{"formula": "Mo1 Ni1 Ru1 W1", "sg": "P1̄, No. 2", "xc": "PBEsol", "N(E) within ~0.4 eV of E_F [states/eV per atom]": 0.647}
{"formula": "La4 Pd3 Pt3 Y2", "sg": "I4/mmm, No. 139", "xc": "HSE06", "calculated VBM–CBM gap [eV]": 0.00}
{"formula": "S4 Ti1 Zr1", "sg": "P1̄, No. 2", "xc": "r²SCAN", "cell volume per atom [A^3/atom]": 19.3}
{"formula": "Al1 Mo1 V2", "sg": "Ama2, No. 40", "xc": "AM05", "cell volume per atom [A^3/atom]": 13.9}